Calculated properties

near-interface Ge dangling bond with three Ge back-bonds at GeO2/Ge(001), 1.5 Å into the Ge from interface 2, total charge 0, reaction: Ge• + H2O → Ge-OH + H by DFT (r2SCAN) (remark: one path at one site in one model; not checked against measurements) => energy of the initial state relative to the neutral dangling bond alone and H2O in the gas -0.20 eV